At the PBEsol on r²SCAN geometries level, Zn substituting for W in amorphous WSi2 (mean value over the sites sampled) (remark: not checked against measurements; a learned potential made the glass; sites were chosen for an easy hop of the host's atom) shows a barrier to jump into a neighbouring W vacancy of 0.64 eV.
At the RPBE on r²SCAN geometries level, Sb substituting for W in amorphous W2C (mean value over the sites sampled) (remark: not checked against measurements; a learned potential made the glass; only 1 site gave a value; sites were chosen for an easy hop of the host's atom) shows a barrier to jump into a neighbouring W vacancy of 0.78 eV and an activation energy of the vacancy hop relative to that of W itself (difference in barriers minus vacancy binding) of 0.34 eV.
At the PBEsol on r²SCAN geometries level, Be substituting for W in amorphous W2C (mean value over the sites sampled) (remark: not checked against measurements; a learned potential made the glass; sites were chosen for an easy hop of the host's atom) shows a barrier to jump into a neighbouring W vacancy of 0.30 eV.
According to r²SCAN, Si substituting for W in amorphous W39Si23N38 (mean value over the sites sampled) (remark: not checked against measurements; a learned potential made the glass; sites were chosen for an easy hop of the host's atom) has a barrier to jump into a neighbouring W vacancy of 0.71 eV.
According to PBEsol on r²SCAN geometries, Si substituting for W in amorphous W64B20N16 (mean value over the sites sampled) (remark: not checked against measurements; a learned potential made the glass; sites were chosen for an easy hop of the host's atom) has a barrier to jump into a neighbouring W vacancy of 0.21 eV.